Simulation summary

| compound | space group | functional | θ_D from elastic constants [K] |
|---|---|---|---|
| InAl5Sb6 | C222 | PET-OMAD-S (machine-learned potential) | 264.6 |
| Sr2PdAg | P4/mmm | DFT-HSE06 | 181.2 |
| Ra2LaPO6 | Fm-3m | DFT-PBEsol | 403.6 |
| AuGa2AlSb4 | C2/m | DFT-PBEsol | 155.8 |
| RhSc2AlS6 | R-3 | PET-OMat-S (machine-learned potential) | 369.5 |
| ordered ZnS0.25Se0.5Te0.25 | P-4m2 | DFT-PBEsol | 272.4 |
| La3Y3Al2C2 | Fmmm | PET-OMat-S (machine-learned potential) | 339.5 |
| PdCuGa2 | P4/mmm | DFT-PBEsol | 214.8 |